Computed values

TiMo5 in P-3m1 / HSE06 / calculated energy gap 0.00 eV
In2Al2SbAs3 in Cm / HSE06 / calculated energy gap 1.05 eV
Zn2OSe in I-42d / HSE06 / calculated energy gap 1.76 eV
AlLaAgIn in F-43m, at the lattice parameters of MgLaAgIn / r²SCAN / calculated energy gap 0.00 eV